Computed values

crystal	space group	functional	remark	net magnetic moment μ [μB per atom]
La2Rh3Bi2	I213	r²SCAN	-	0.0
CuScTcS$_4$	Imm2, no. 44	r²SCAN	-	0.0
ScAlNb$_2$Te$_6$	P1, no. 1	r2SCAN+rVV10	the magnetic order is undecided	0.0
YNbCo	P4/nmm, no. 129	r²SCAN	-	0.0